DFT results

According to DFT (r2SCAN), NiTeSe in P3m1 (-1% uniaxial strain along [0001]) has a D(E) averaged from about 0.2 eV below to about 0.2 eV above EF of 0.438 states/eV per atom and an avg. Fermi velocity vF of 5.594 10⁵ m/s.